First-principles data

Task: estimate the HSE06-D3(BJ)//r²SCAN+rVV10 result for the etch step (*Ge)2(*GeH)Ge(OH) + HCl(g) → (*Ge)2(*GeH)GeCl + H2O(g) (HCl replacing OH) on Ge(100)-(2×1), with one OH and one H on each dimer, and every OH on the same side of the row (at the Ge that starts bonded to O at 1.80, Ge at 2.44, Ge at 2.45 and Ge at 2.52 Å, whose 1.80 Å bond breaks, 1.28 nm² cell) (remark: r2SCAN+rVV10 missed its lab check on barriers; a higher saddle may lie on the way; a proton is already shared or passed in the adsorbed state; the saddle covers only a later part of the step).
Answer: reaction barrier measured from the adsorbed initial state 0.18 eV

Task: estimate the HSE06-D3(BJ)//r²SCAN+rVV10 result for the reaction O-SbI2* + H2O → O-SbI(OH)* + HI (co-reactant's ligand exchange; following O-H* + SbI3 → O-SbI2* + HI; the grafted Sb is bonded to one O of the surface) on α-cristobalite SiO2(101) with 4.9 Q3 silanols (single Si-OH) per nm² (1.63 nm² cell) (remark: r2SCAN+rVV10 missed its lab check on barriers; a lower path may exist).
Answer: activation energy with respect to the adsorbed reactant 1.21 eV, energy of the transition state above the separated reactants 0.48 eV, energy barrier of the reverse surface reaction, from adsorbed products 0.07 eV and max(Ej − Ei) over all states i and later states j of the reaction path, including the desorbed state 1.49 eV

Task: estimate the rev-vdW-DF2//r²SCAN+rVV10 result for the etch step (*N)2(*NH)Si(CH3) + HF(g) + H2O(g) → (*N)2SiF(CH3)···*NH2 + H2O(g) (HF adding across the Si-N back bond (to *NH), with H2O as the proton's relay) on β-Si3N4(0001) with NH2 and NH coverages of 6.0 and 6.0 nm⁻² (1.50 nm² cell) (remark: r2SCAN+rVV10 missed its lab check on barriers; a proton is already shared or passed in the adsorbed state).
Answer: reaction barrier measured from the adsorbed initial state 1.35 eV

Task: estimate the r²SCAN+rVV10 result for the reaction O-H* + ZrCl4 → O-ZrCl3* + HCl (first ligand exchange) on hydroxylated m-HfO2(-111) (2.3 terminal OH nm⁻², 2.3 bridging OH nm⁻²) (1.31 nm² cell) (remark: this method missed its lab check on barriers; a lower path may exist; other bonds change too).
Answer: activation energy with respect to the adsorbed reactant 1.15 eV and max(Ej − Ei) over all states i and later states j of the reaction path, including the desorbed state 1.26 eV

Task: estimate the HSE06-D3(BJ)//r²SCAN+rVV10 with a ωB97M-V cluster correction result for the reaction Si-H* + SiMe3(NHSiMe3) → Si-NHSiMe3* + SiHMe3 (ligand's swap with surface hydrogen) on 2×1-reconstructed Si(100) surface with each dimer atom capped by a single hydrogen atom (1.18 nm² cell) (remark: not checked against measurements).
Answer: ΔE‡ relative to the adsorbed reactants 1.99 eV, ΔETS (vs. separated reactants) 1.38 eV, reverse energy barrier from the product state before desorption 1.93 eV and overall barrier Eb (biggest climb from any state to a downstream state, up to and including desorption) 1.99 eV

Task: estimate the ωB97M-V//r²SCAN+rVV10 with a CCSD(T) cluster correction result for the reaction C-H* + ZnEt2 → C-ZnEt* + C2H6 (ligand exchange on a hydrogen-ended surface) on diamond(111):H, one H bonded to each top-layer C atom (0.88 nm² cell) (remark: not checked against measurements).
Answer: activation energy with respect to the adsorbed reactant 2.83 eV, energy of the transition state above the separated reactants 2.26 eV, energy barrier of the reverse surface reaction, from adsorbed products 2.81 eV and max(Ej − Ei) over all states i and later states j of the reaction path, including the desorbed state 2.83 eV

Task: estimate the RPBE//r²SCAN+rVV10 result for the reaction NH3 → NH2* + H* (dissociative adsorption) on adsorbate-free Cu(111) (0.88 nm² cell) (remark: r2SCAN+rVV10 missed its lab check on barriers).
Answer: activation energy with respect to the adsorbed reactant 1.77 eV, energy of the transition state above the separated reactants 1.58 eV and reverse barrier height Eb,rev 0.85 eV